{"compound": "Y2(CN2)NCl", "space_group": "Cmmm, #65", "method": "r²SCAN", "energy above the convex hull [meV/atom]": 0.0, "cohesive energy per atom [eV/atom]": 6.08, "crystallographic density Dx [g/cc]": 4.05}
{"compound": "BaHg2O2Cl2", "space_group": "P4/mbm, #127", "method": "r²SCAN", "electron effective mass [m0]": 0.41}
{"compound": "CeBiO2Cl2", "space_group": "P4mm, #99", "method": "r2SCAN+U", "average net Bader charge per Ce atom [e]": 2.13, "average net Bader charge per Bi atom [e]": 1.94, "average net Bader charge per O atom [e]": -1.29, "average net Bader charge per Cl atom [e]": -0.75}
{"compound": "Ba(O2)5", "space_group": "P4/mcc", "method": "r2SCAN+rVV10", "theoretical VBM–CBM gap [eV]": 0.23}